DFT results

Within r²SCAN, Mg2OS (Pmmn, orthorhombic) is found to have a hole Fröhlich coupling constant of 3.5 and an electron Fröhlich coupling constant of 2.0. CdSnP2 chalcopyrite was studied in r²SCAN, where its hole Fröhlich coupling constant equals 0.20 and its electron Fröhlich coupling constant equals 0.099. Pd3P2S8 (P-3m1, trigonal) was studied in r²SCAN, where its hole Fröhlich coupling constant equals 0.40 and its electron Fröhlich coupling constant equals 0.32. AgCu2PS4 (Pmn21, orthorhombic) was studied in r²SCAN, where its hole Fröhlich coupling constant equals 0.45 and its electron Fröhlich coupling constant equals 0.26. Within r²SCAN, wurtzite AlN (P63mc) is found to have a hole Fröhlich coupling constant of 1.5 and an electron Fröhlich coupling constant of 0.70. Within r²SCAN, beta-Al2TiO5 (Cmcm) is found to have a hole Fröhlich coupling constant of 2.4 and an electron Fröhlich coupling constant of 3.9. Within r²SCAN, Sr2SnS4 (Ama2, orthorhombic) is found to have a hole Fröhlich coupling constant of 3.6 and an electron Fröhlich coupling constant of 1.9. InS (Pnnm) was studied in r²SCAN, where its hole Fröhlich coupling constant equals 0.89 and its electron Fröhlich coupling constant equals 0.75. β-InSe (P63/mmc, hexagonal) was studied in r²SCAN, where its hole Fröhlich coupling constant equals 0.59 and its electron Fröhlich coupling constant equals 0.28. Within r²SCAN, SrCaSb (I4/mmm, tetragonal) is found to have a hole Fröhlich coupling constant of 1.1 and an electron Fröhlich coupling constant of 0.48. BaBi2O6 (P-31m, trigonal) was studied in r²SCAN, where its hole Fröhlich coupling constant equals 6.1 and its electron Fröhlich coupling constant equals 2.1. ordered In0.25Al0.75P (P-43m, cubic) was studied in r²SCAN, where its hole Fröhlich coupling constant equals 0.43 and its electron Fröhlich coupling constant equals 0.33. Nowotny–Juza LiCdAs was studied in r²SCAN, where its hole Fröhlich coupling constant equals 0.45 and its electron Fröhlich coupling constant equals 0.15. CdTe (P6422) was studied in r²SCAN, where its hole Fröhlich coupling constant equals 0.83 and its electron Fröhlich coupling constant equals 0.40. Cu2InBS4 (I-4, tetragonal) was studied in r²SCAN, where its hole Fröhlich coupling constant equals 0.70 and its electron Fröhlich coupling constant equals 0.32. Within r²SCAN, Sc2WO6 (P42/mnm) is found to have a hole Fröhlich coupling constant of 3.0 and an electron Fröhlich coupling constant of 3.2. Ag3Cu3P2S8 (P1, triclinic) was studied in r²SCAN, where its hole Fröhlich coupling constant equals 0.61 and its electron Fröhlich coupling constant equals 0.33. Rb6AlSb3 (P21/m, monoclinic) was studied in r²SCAN (remark: The slope is steeper than 3 meV/K, far beyond any that we have tested, so it's doubtful; By 300 K the gap moves by over half of itself, which is too much for a theory of second order), where its hole Fröhlich coupling constant equals 3.1 and its electron Fröhlich coupling constant equals 1.2. M'-YTaO4 (P2/c) was studied in r²SCAN, where its hole Fröhlich coupling constant equals 3.6 and its electron Fröhlich coupling constant equals 3.2. Within r²SCAN, TmAcW2N6 (C2/c, monoclinic) is found to have a hole Fröhlich coupling constant of 1.7 and an electron Fröhlich coupling constant of 2.0. Within r²SCAN, La3CuSnSe7 (P63) is found to have a hole Fröhlich coupling constant of 1.7 and an electron Fröhlich coupling constant of 1.4. Within r²SCAN, RhPSe (P213) is found to have a hole Fröhlich coupling constant of 0.10 and an electron Fröhlich coupling constant of 0.13. zinc-blende MgTe was studied in r²SCAN, where its hole Fröhlich coupling constant equals 1.2 and its electron Fröhlich coupling constant equals 0.52. rock-salt PbSe (Fm-3m) was studied in r²SCAN, where its hole Fröhlich coupling constant equals 0.51 and its electron Fröhlich coupling constant equals 0.54. 2-MnP4 was studied in r²SCAN, where its hole Fröhlich coupling constant equals 0.27 and its electron Fröhlich coupling constant equals 0.26. Within r²SCAN, LiAlMo2O8 (P-1, triclinic) is found to have a hole Fröhlich coupling constant of 8.1 and an electron Fröhlich coupling constant of 6.8. chalcopyrite AgGaS2 was studied in r²SCAN, where its hole Fröhlich coupling constant equals 0.86 and its electron Fröhlich coupling constant equals 0.41. ordered ZnSn0.5Si0.5As2 (I-4, tetragonal) was studied in r²SCAN, where its hole Fröhlich coupling constant equals 0.15 and its electron Fröhlich coupling constant equals 0.067. Within r²SCAN, beta-NaFeO2-type LiInS2 is found to have a hole Fröhlich coupling constant of 1.8 and an electron Fröhlich coupling constant of 0.92. post-perovskite MgSiO3 was studied in r²SCAN, where its hole Fröhlich coupling constant equals 4.8 and its electron Fröhlich coupling constant equals 1.8. Within r²SCAN, arsenopyrite-type FeAsTe is found to have a hole Fröhlich coupling constant of 0.30 and an electron Fröhlich coupling constant of 0.41. Within r²SCAN, Li2In2SiS6 (Cc, monoclinic) is found to have a hole Fröhlich coupling constant of 2.3 and an electron Fröhlich coupling constant of 1.4.